r2SCAN+rVV10 predicts that tetragonal W2B(001) on orthorhombic SrSnO3(010) (remark: this method failed a lab check: work of separation) has an interfacial work of separation of 3.68 J/m2. r2SCAN+rVV10 predicts that trigonal Li2ZrF6(10-10) on trigonal SiO2(01-11) has an interfacial work of separation of 0.437 J/m2, a minimum atom–atom distance between film and substrate of 1.61 Å and an interfacial dipole energy of -0.243 eV. r2SCAN+rVV10 gives K2NiF4-type Ba2ZrS4(001) on tetragonal Ba2HfS4(001) an interfacial work of separation of 0.994 J/m2, a minimum atom–atom distance between film and substrate of 3.06 Å and an interfacial dipole energy of 0.0939 eV. r2SCAN+rVV10 predicts that t-ZrO2(100) on cubic Ge(111), coincidence cell 2 has an interfacial work of separation of 1.02 J/m2, a minimum atom–atom distance between film and substrate of 1.83 Å and an interfacial dipole energy of -2.09 eV. r2SCAN+rVV10 predicts that P63/mmc Ru(0001) on Pm-3m LuMg(111) has an interfacial work of separation of 3.73 J/m2, a minimum atom–atom distance between film and substrate of 2.67 Å and a junction contact potential of 2.26 eV. r2SCAN+rVV10 gives L12 PaIr3(110) on cubic MgAu(110) an interfacial work of separation of 3.33 J/m2, a minimum atom–atom distance between film and substrate of 2.56 Å and a junction contact potential of 0.369 eV. r2SCAN+rVV10 predicts that face-centered cubic Al(111) on rhombohedral Sr2NI(10-14) (remark: this method failed a lab check: work of separation) has an interfacial work of separation of 1.03 J/m2. r2SCAN+rVV10 predicts that α-CaF2(111) on rhombohedral Sb2Te3(0001) has an interfacial work of separation of 0.207 J/m2, a minimum atom–atom distance between film and substrate of 3.25 Å and an interfacial dipole energy of -0.165 eV. r2SCAN+rVV10 gives monoclinic Ba3As14(011) on tetragonal SrAu2O4(112) an interfacial work of separation of 1.58 J/m2, a minimum atom–atom distance between film and substrate of 1.68 Å and an interfacial dipole energy of -1.34 eV. r2SCAN+rVV10 predicts that hexagonal BN(0001) on orthorhombic Bi2TeO6(111) has an interfacial work of separation of 0.322 J/m2, a minimum atom–atom distance between film and substrate of 1.63 Å and an interfacial dipole energy of 0.667 eV. r2SCAN+rVV10 predicts that tetragonal ZnP2(001) on trigonal La2O2Se(0001) has an interfacial work of separation of 0.837 J/m2, a minimum atom–atom distance between film and substrate of 1.97 Å and an interfacial dipole energy of 1.26 eV. r2SCAN+rVV10 gives cubic Li2S(111) on m-LaVO4(010) an interfacial work of separation of 0.508 J/m2, a minimum atom–atom distance between film and substrate of 1.84 Å and an interfacial dipole energy of -0.582 eV.